ordered Si₀.₂₅Ge₀.₇₅C (Cm) | r²SCAN | mean distance from Si to its 4 nearest neighbours 1.910 Å | mean distance from Ge to its 4 nearest neighbours 1.971 Å
SiGe2 (C2221) | r²SCAN | mean distance from Si to its 4 nearest neighbours 2.434 Å
Cu4Zn2SiGeSe6Te2 (Pm) | r²SCAN | mean distance from Si to its 4 nearest neighbours 2.379 Å | mean distance from Ge to its 4 nearest neighbours 2.464 Å
MgZnSiO4 (Cm) | r²SCAN | mean distance from Si to its 4 nearest neighbours 1.653 Å
ordered Mg₂Si₀.₂₅Ge₀.₇₅O₄ (Pm) | r²SCAN | mean distance from Si to its 4 nearest neighbours 1.647 Å | mean distance from Ge to its 4 nearest neighbours 1.763 Å
Sn₂Si₃GeSe₁₂ (P1) | HSE | mean distance from Si to its 4 nearest neighbours 2.281 Å
ordered In₂Si₀.₅Ge₀.₅S₅ (P1) | HSE | mean distance from Si to its 4 nearest neighbours 2.140 Å
ordered Sn₀.₅Si₀.₂₅Ge₀.₂₅O₂ (C2) | GGA-PBEsol | mean distance from Si to its 4 nearest neighbours 1.639 Å | mean distance from Ge to its 4 nearest neighbours 1.762 Å
ordered Cu₂ZnSi₀.₅Ge₀.₅Se₄ (Amm2) | GGA-PBEsol | mean distance from Si to its 4 nearest neighbours 2.327 Å
ordered Si₀.₂₅Ge₀.₇₅O₂ (Cc) | r²SCAN | mean distance from Si to its 4 nearest neighbours 1.622 Å | mean distance from Ge to its 4 nearest neighbours 1.739 Å
HfSi₄Ge₂C₇ (Cm) | r²SCAN | mean distance from Si to its 4 nearest neighbours 1.905 Å | mean distance from Ge to its 4 nearest neighbours 1.982 Å
ordered LiSi₀.₅Ge₁.₅As₃ (P1) | r²SCAN | mean distance from Si to its 4 nearest neighbours 2.373 Å
GaSiGe₂C₃N (Pm) | HSE | mean distance from Si to its 4 nearest neighbours 1.896 Å | mean distance from Ge to its 4 nearest neighbours 1.946 Å
monoclinic Cu₂SiS₃ | HSE | mean distance from Si to its 4 nearest neighbours 2.151 Å
ordered Hf₀.₅Ti₀.₅NiSi₀.₅Ge₀.₅ (Cm) | HSE | mean distance from Si to its 4 nearest neighbours 2.435 Å | mean distance from Ge to its 4 nearest neighbours 2.475 Å
ordered PbSi₂.₅Ge₁.₅O₉ (Pm) | r²SCAN | mean distance from Si to its 4 nearest neighbours 1.683 Å | mean distance from Ge to its 4 nearest neighbours 1.746 Å